DFT results

Formula & Symmetry & Theory & Density of states within about 0.4 eV of the Fermi energy [states/eV per atom] \\
\hline
Co2AgS4 & I41/amd & HSEsol & 0.328 \\
Mg2YPd3 & P4/mmm & HSE12s & 0.370 \\